{"formula": "MgCdZnSeS₂", "sg": "C2, #5", "xc": "optB88-vdW", "remark": "doubtful: it includes the strain energy of another functional's geometry", "energy relative to the composition-weighted average of MgCdZnS₃ and MgCdZnSe₃ in their Imm2 forms [meV/atom]": 0.769}